r2SCAN predicts that Sc6RhAg [#139] has a volume of 21.7 A^3/atom.

r2SCAN gives Sr3CaSi8 [#155] a NN Si–Si separation of 2.37 Å, a closest Ca–Si contact distance of 3.20 Å and a closest Sr–Si contact distance of 3.22 Å.

r2SCAN+rVV10 gives KCeNpS4 [#74] a theoretical total gap width in the non-metallic spin channel of 2.78 eV.

r2SCAN+rVV10 predicts that Rb2ZnTiS4 [#70] has a conduction-band effective mass of 2.40 m_0.

r2SCAN gives HfZrS [#156] an unscreened intraband plasma energy of 3.25 eV, an unscreened plasma energy (minimum over polarisation directions) of 2.76 eV, a lowest volume plasmon energy E_p of 15.79 eV, a solar absorptivity of the opaque material of 47 %, a visible light transmission (VLT) through a 10 nm film of 22 % and a width of the energy range where the principal components of Re ε differ in sign of 0.00 eV.

r2SCAN gives Rb2Li2CeO4 [C2/m] an elastic stiffness C11 of 143 GPa, an elastic stiffness C12 of 32.9 GPa, an elastic stiffness C13 of 26.6 GPa, an elastic stiffness C22 of 167 GPa, an elastic stiffness C23 of 21.8 GPa and an elastic stiffness C33 of 97.3 GPa.

r2SCAN+rVV10 gives AgAu2SnTe4 [#121] a volume of 31.5 A^3/atom.

r2SCAN+rVV10 predicts that C10H10Cl6N2Pt [#72] has a cohesive energy with SOC of 4.55 eV per atom.

r2SCAN+SOC gives KNaCa2Cl6 [#146] a valence-band spin-splitting energy of 0.00 meV and a spin splitting of the conduction band of 0.00 meV.

r2SCAN+U gives InV2O5 [#63] a d(log moment)/d(log volume) of 0.34 and an inverse volume compressibility of 173 GPa.

r2SCAN shifted to the HSE06 gap predicts that Pb2CoNpO8 [#65] has a refractive index along the a axis at 589 nm of 3.20, a real part of the refractive index for E ∥ b at 589 nm of 2.77 and a refractive index for 589 nm light polarised parallel to the c-axis of 2.74.

r2SCAN+rVV10 predicts that NaUSb2S6 [#146] has a magnetization of 0.045 T.